DFT results

C13H14Cl2N2O2RuS in P-1
functional: r2SCAN+SOC
r2SCAN-calculated gap including spin-orbit effects: 2.19 eV